Task: estimate the MACE-MPA-0 (machine-learned potential) result for UReB3 in P6_3/mmc, hexagonal (under uniaxial strain of +2.4% in the [11-20] direction, other dimensions fixed).
Answer: min. optical phonon freq. at Γ (imag. as negative) 102.6 1/cm

Task: estimate the PBEsol result for CoPt4Ni3 in I4/mmm, tetragonal.
Answer: min. optical phonon freq. at Γ (imag. as negative) 83.75 1/cm